Within r2SCAN+U, Ag2 Fe2 Mn1 O12 P3 in C2/c is found to have an E_f of -2.02 eV/atom.

Within r2SCAN meta-GGA, Co1 Hf2 P1 in P21/m is found to have an E_f of -0.92 eV/atom.

K4 O12 Pa1 Pu3 in I4/mmm was studied in r2SCAN meta-GGA, where its E_f equals -2.91 eV/atom.

In1 Ni9 Si2 in P4/mmm was studied in r2SCAN meta-GGA, where its E_f equals -0.29 eV/atom.

Within r2SCAN meta-GGA, B1 Ga1 Pt6 Y2 in R-3m is found to have an E_f of -1.00 eV/atom.

Ca1 Cl6 Cs1 Tb1 in P312 was studied in r2SCAN+rVV10, where its E_f equals -2.67 eV/atom.

Within r2SCAN+rVV10, La10 Ni1 Sb5 in Pmc21 is found to have an E_f of -1.03 eV/atom.

F8 Ga2 In1 Tl1 in P-3m1 was studied in r2SCAN meta-GGA, where its E_f equals -2.45 eV/atom.

Within r2SCAN+rVV10, (H3O)Sc(H5O2)F5·2H2O in Pc is found to have an E_f of -1.76 eV/atom.

Within r2SCAN+rVV10, BiHgO2Br in P21/m is found to have an E_f of -0.94 eV/atom.

Within r2SCAN+rVV10, LiH2F3 in Pnma is found to have an E_f of -2.23 eV/atom.

Within r2SCAN meta-GGA, HfTiN2 in P63/mmc is found to have an E_f of -1.88 eV/atom.

Ge4 Pd1 Pt3 Sr2 in P-4m2 was studied in r2SCAN meta-GGA, where its E_f equals -0.84 eV/atom.

Within r2SCAN meta-GGA, Hf1 Nb1 Si1 in I4/mmm is found to have an E_f of -0.74 eV/atom.

Within r2SCAN meta-GGA, Fe3CoPt12 in P4/mmm is found to have an E_f of -0.26 eV/atom.

Within r2SCAN meta-GGA, Nb1 Ni2 Si2 in I4/mmm is found to have an E_f of -0.60 eV/atom.

Al3 Cu1 in Pnma was studied in r2SCAN meta-GGA, where its E_f equals -0.08 eV/atom.

Within r2SCAN meta-GGA, As1 Nd1 O4 in P21/c is found to have an E_f of -2.56 eV/atom.

Within r2SCAN+rVV10, At5 Cs4 K1 in I4/mmm is found to have an E_f of -1.54 eV/atom.

Within r2SCAN meta-GGA, Ca1 Ge1 N1 Ni2 in Cmcm is found to have an E_f of -0.54 eV/atom.

Nd1 Se2 in P4/nmm was studied in r2SCAN meta-GGA, where its E_f equals -1.86 eV/atom.

Ni3 Sc2 Ti1 in Immm was studied in r2SCAN meta-GGA, where its E_f equals -0.46 eV/atom.

Within r2SCAN meta-GGA, Au1 Ba1 Ge1 Sn2 in I4mm is found to have an E_f of -0.52 eV/atom.

Au1 Ba2 Ge3 Pd4 in P-4m2 was studied in r2SCAN meta-GGA, where its E_f equals -0.63 eV/atom.